Simulation summary

Crystal; Space group; Case; Theory; V/N [Å^3/atom]
Cs5AuO2Te; #123; uniaxial [001] strain of +0.75%; HSE; 39.5